{"compound": "Co(EtCp)2 → CH3OH thermal ALD of Co on Co(0001)", "system": "doses: 10 Pa for 2 s then 100 Pa for 10 s, with 5 s purges", "method": "a mean-field microkinetic model on RPBE//rev-vdW-DF2 (worse than guessing on published processes)", "remark": "this model missed its lab check; the model has no sink for the precursor's carbon, so any that stays limits growth; saturation is unsure, as dense layers rebuild the surface; no growth of Co; that may be false, as this functional puts deposition too far uphill", "net GPC (Co, 100 °C) [atoms/nm²]": 0.00, "net GPC (Co, 200 °C) [atoms/nm²]": 0.00, "net GPC (Co, 300 °C) [atoms/nm²]": 0.00, "net GPC (Co, 400 °C) [atoms/nm²]": 0.00}